Within MS2, antiperovskite Ca3PbO (remark: doubtful: it includes the strain energy of another functional's geometry) is found to have an E_f of -1.6 eV atom⁻¹.